Calculated properties

When K2Hg5Cl12 (space group F-43m) is calculated with HSE06, the calculated lowest direct bandgap is 2.54 eV and the calculated band gap in the presence of spin-orbit coupling is 2.45 eV. When Ni3Al (space group Fm-3m) is calculated with r2SCAN, the total magnetic moment per atom is 0.00 μB/atom. In the lab, Ni3Al (L12, Pm-3m) shows a saturation moment per atom of 0.0575 μB. When RuSbO4 (space group I4_1md, no. 109) is calculated with r2SCAN, the total magnetic moment per atom is 0.00 μB/atom. We ran r2SCAN+rVV10 on Mg2OF2 (space group P-3m1, no. 164) and found that its density is 3.29 g/cc, its energy relative to competing phases is 83 meV per atom and its E_coh is 5.10 eV atom⁻¹. When Hg2CuTi-type Mn2CoGe is calculated with PBE, the density is 8.51 g/cc, the energy relative to competing phases is 47 meV per atom, the E_coh is 4.27 eV atom⁻¹ and the DOS(EF) is 1.00 per eV per atom. We ran r2SCAN on chalcopyrite CdSiAs2 (space group I-42d) and found that its calculated lowest direct bandgap is 1.09 eV. Experiment gives it a band gap of 1.55 eV (chalcopyrite, 298 K, direct). We ran r2SCAN on NpIr2Si2 (space group P4/nmm) and found that its density is 13.32 g/cc, its E_coh is 6.62 eV atom⁻¹ and its DOS(EF) is 0.494 per eV per atom. When CsAuO2 (space group Cmcm, no. 63) is calculated with HSE06, the calculated lowest direct bandgap is 3.60 eV. We ran r2SCAN+U on Tl2VF6 (space group I4/mmm) (remark: the magnetic order is undecided) and found that its maximum on-site magnetic moment is 0.79 Bohr magnetons, its μ0M is 0.08 T and its energy change from FM to the most stable non-FM ordering is 0.0 meV per magnetic atom. We ran r2SCAN+rVV10 on LiBe2PCl2 (space group P-3m1, no. 164) and found that its total magnetic moment per atom is 0.00 μB/atom. When CdGeN2 (space group I-42d) is calculated with an optimally tuned hybrid (PBE-based), the tuned short-range exact-exchange admixture is 18.5 % and the spatial spread of the Wannier orbital on which the hybrid functional is tuned is 1.59 Å². When CsTl4F5 (space group I-4, no. 82) is calculated with HSE06, the cell volume per atom is 25.0 Å^3/atom. We ran HSE06 on Ba3Ta2O8 (space group R-3m, no. 166) and found that its calculated lowest direct bandgap is 6.11 eV. When Bi2Ge7Te10 (space group R3m) is calculated with r2SCAN+rVV10, the B0 is 36 GPa, the shear modulus is 26 GPa and the elastic modulus (E) is 63 GPa. When LiMn(CO3)2 (space group P2/c, no. 13) is calculated with r2SCAN+U, the total magnetic moment per atom is 0.00 μB/atom. We ran an optimally tuned hybrid (PBE-based) on metaboric acid (space group P2_12_12_1, no. 19) and found that its offset of the lowest direct gap above the band gap, calculated with the optimally tuned hybrid is 0.00 eV, its tuned short-range exact-exchange admixture is 36.3 % and its spatial spread of the Wannier orbital on which the hybrid functional is tuned is 1.50 Å².